Calculated properties

Within r²SCAN, the (20-1) monoclinic Mo3MnB4 surface (Pm, #6) is found to have a surface energy of 2.98 J/m².